When Pt4CoAl5 [No. 123] (under +4.5% shear between [001] and [100]) is calculated with LDA (remark: doubtful: the run may have ended in a false, metastable or unconverged electronic or spin state), the magnetization M is 0.04 μ_B/atom. When Zn3Hg3S4Te2 [No. 156] is calculated with r²SCAN, the E_form is -0.41 eV/atom.